Calculated properties

Task: estimate the HSE06 result for V2CuAl [P4/mmm].
Answer: elastic constant C13 117.8 GPa, elastic constant C33 276.1 GPa, elastic constant C44 120.1 GPa and Poisson's ratio (Hill average) 0.369

Task: estimate the PBEsol result for CuAlSnS4 [I-4].
Answer: elastic constant C13 32.73 GPa, elastic constant C33 69.23 GPa, elastic constant C44 32.57 GPa, Poisson's ratio (Hill average) 0.254, longitudinal speed of sound in a polycrystal 4.454 km/s and transverse speed of sound in a polycrystal 2.558 km/s

Q: What does PBEsol give for S1 V1 [P6̄m2]?
A: The elastic constant C13 is 105.1 GPa, the elastic constant C33 is 445.4 GPa, the elastic constant C44 is 146.9 GPa, the Poisson's ratio (Hill average) is 0.214, the longitudinal speed of sound in a polycrystal is 8.207 km/s and the transverse speed of sound in a polycrystal is 4.950 km/s.

Q: What does PBEsol give for Be1 Cl6 Ge1 K2 [R3]?
A: The elastic constant C13 is 5.70 GPa, the elastic constant C33 is 6.76 GPa, the elastic constant C44 is 3.84 GPa, the Poisson's ratio (Hill average) is 0.320, the longitudinal speed of sound in a polycrystal is 2.392 km/s and the transverse speed of sound in a polycrystal is 1.230 km/s.

Q: What does optPBE-vdW give for N3 Na1 [I4/mcm]?
A: The elastic constant C13 is 8.13 GPa, the elastic constant C33 is 60.33 GPa, the elastic constant C44 is 11.80 GPa, the Poisson's ratio (Hill average) is 0.280, the longitudinal speed of sound in a polycrystal is 5.236 km/s and the transverse speed of sound in a polycrystal is 2.893 km/s.

Q: What does HSE06 give for Cu2 In1 Ni1 [P4/mmm]?
A: The elastic constant C13 is 95.72 GPa, the elastic constant C33 is 165.5 GPa, the elastic constant C44 is 56.95 GPa, the Poisson's ratio (Hill average) is 0.337, the longitudinal speed of sound in a polycrystal is 4.527 km/s and the transverse speed of sound in a polycrystal is 2.245 km/s.

Task: estimate the PBEsol result for Au2 Ni1 Sr1 [R3m].
Answer: elastic constant C13 36.44 GPa, elastic constant C33 78.88 GPa, elastic constant C44 14.07 GPa, Poisson's ratio (Hill average) 0.334, longitudinal speed of sound in a polycrystal 3.049 km/s and transverse speed of sound in a polycrystal 1.521 km/s

Task: estimate the vdW-DF2 result for Ba1 Cd1 O1 Po1 [P6₃mc].
Answer: elastic constant C13 22.09 GPa, elastic constant C33 49.07 GPa, elastic constant C44 15.44 GPa, Poisson's ratio (Hill average) 0.310, longitudinal speed of sound in a polycrystal 3.064 km/s and transverse speed of sound in a polycrystal 1.608 km/s

Q: What does LDA give for Ga1 In1 S2 [P3m1]?
A: The elastic constant C13 is 14.02 GPa, the elastic constant C33 is 40.04 GPa, the elastic constant C44 is 12.19 GPa and the Poisson's ratio (Hill average) is 0.255.

Q: What does PBEsol give for Sb1 Se3 Tl3 [R3m]?
A: The elastic constant C13 is 18.95 GPa, the elastic constant C33 is 29.59 GPa, the elastic constant C44 is 8.70 GPa, the Poisson's ratio (Hill average) is 0.328, the longitudinal speed of sound in a polycrystal is 2.090 km/s and the transverse speed of sound in a polycrystal is 1.057 km/s.

Task: estimate the PBEsol result for N1 O1 Sr1 Y1 [P4/mmm].
Answer: elastic constant C13 59.28 GPa, elastic constant C33 221.7 GPa, elastic constant C44 81.75 GPa, Poisson's ratio (Hill average) 0.216, longitudinal speed of sound in a polycrystal 6.702 km/s and transverse speed of sound in a polycrystal 4.034 km/s

Task: estimate the PBEsol result for MgCd3Zn2S6 [P3m1].
Answer: elastic constant C13 46.18 GPa, elastic constant C33 113.7 GPa, elastic constant C44 17.23 GPa, Poisson's ratio (Hill average) 0.356, longitudinal speed of sound in a polycrystal 4.657 km/s and transverse speed of sound in a polycrystal 2.203 km/s

Task: estimate the PBEsol result for Mo1 Sn1 Ti2 [P4/mmm].
Answer: elastic constant C13 111.0 GPa, elastic constant C33 221.0 GPa, elastic constant C44 76.90 GPa, Drude plasma energy (mean over directions) 3.351 eV, Drude plasma energy (in the basal plane) 3.209 eV and Drude plasma energy (along c) 3.619 eV

Q: What does LDA give for Cu1 Pt2 W1 [P4/mmm]?
A: The elastic constant C13 is 229.0 GPa, the elastic constant C33 is 360.3 GPa, the elastic constant C44 is 161.8 GPa, the Poisson's ratio (Hill average) is 0.304, the longitudinal speed of sound in a polycrystal is 4.854 km/s and the transverse speed of sound in a polycrystal is 2.576 km/s.

Q: What does PBEsol give for Cu1 Hf1 Pd2 [I4/mmm]?
A: The elastic constant C13 is 149.3 GPa, the elastic constant C33 is 277.9 GPa, the elastic constant C44 is 89.06 GPa, the Poisson's ratio (Hill average) is 0.328, the longitudinal speed of sound in a polycrystal is 4.751 km/s and the transverse speed of sound in a polycrystal is 2.403 km/s.

Q: What does HSE06+D3(BJ) give for InSnO3 [P-31m]?
A: The elastic constant C13 is 66.64 GPa, the elastic constant C33 is 133.7 GPa, the elastic constant C44 is 16.73 GPa, the Poisson's ratio (Hill average) is 0.359, the longitudinal speed of sound in a polycrystal is 5.055 km/s and the transverse speed of sound in a polycrystal is 2.373 km/s.

Task: estimate the PBEsol result for Ag1 Co3 Ni2 [P4/mmm].
Answer: elastic constant C13 156.7 GPa, elastic constant C33 255.0 GPa, elastic constant C44 113.4 GPa, largest spin moment on one atom 1.736 μB, Poisson's ratio (Hill average) 0.316 and longitudinal speed of sound in a polycrystal 5.695 km/s

Q: What does HSE06 give for WPtCu [P-6m2]?
A: The elastic constant C13 is 115.5 GPa, the elastic constant C33 is 657.9 GPa, the elastic constant C44 is 68.35 GPa, the Poisson's ratio (Hill average) is 0.317, the longitudinal speed of sound in a polycrystal is 4.960 km/s and the transverse speed of sound in a polycrystal is 2.570 km/s.

Task: estimate the HSE06 result for Cd1 Mg2 Se5 Zn2 [I4̄m2].
Answer: elastic constant C13 45.43 GPa, elastic constant C33 72.27 GPa, elastic constant C44 27.72 GPa, Poisson's ratio (Hill average) 0.330, longitudinal speed of sound in a polycrystal 4.273 km/s and transverse speed of sound in a polycrystal 2.152 km/s

Q: What does PBEsol give for PbMgSSe [R3m]?
A: The elastic constant C13 is 45.91 GPa, the elastic constant C33 is 103.4 GPa, the elastic constant C44 is 41.35 GPa, the Poisson's ratio (Hill average) is 0.279, the longitudinal speed of sound in a polycrystal is 4.130 km/s and the transverse speed of sound in a polycrystal is 2.287 km/s.

Q: What does PBEsol give for Al1 Li1 S2 [P3m1]?
A: The elastic constant C13 is 24.50 GPa, the elastic constant C33 is 117.0 GPa, the elastic constant C44 is 2.14 GPa and the Poisson's ratio (Hill average) is 0.374.

Q: What does PBEsol give for Au2 Mg1 Ta1 [P4/mmm]?
A: The elastic constant C13 is 121.5 GPa, the elastic constant C33 is 164.6 GPa, the elastic constant C44 is 86.67 GPa, the Drude plasma energy (mean over directions) is 6.831 eV, the Drude plasma energy (in the basal plane) is 7.466 eV and the Drude plasma energy (along c) is 5.340 eV.

Q: What does PBEsol give for Ag1 S2 Y1 [P3̄m1]?
A: The elastic constant C13 is 46.50 GPa, the elastic constant C33 is 137.2 GPa, the elastic constant C44 is 4.50 GPa and the Poisson's ratio (Hill average) is 0.401.

Q: What does PBEsol give for Al1 B1 Ga2 N4 [P4̄2m]?
A: The elastic constant C13 is 167.4 GPa, the elastic constant C33 is 332.0 GPa, the elastic constant C44 is 188.2 GPa, the Poisson's ratio (Hill average) is 0.242, the Vickers hardness (empirical estimate) is 21.25 GPa and the longitudinal speed of sound in a polycrystal is 9.046 km/s.